DFT results

Formula	Space group	Functional	Result
Sr3Ag4Sn7	C2/m	r2SCAN	average Bader charge of Sr 1.39 e; average Bader charge of Ag -0.52 e; average Bader charge of Sn -0.30 e
RbNaLi₆Si₂O₈	#12	r2SCAN	average Bader charge of Rb 0.83 e; average Bader charge of Na 0.88 e; average Bader charge of Li 0.89 e; average Bader charge of Si 3.29 e; average Bader charge of O -1.71 e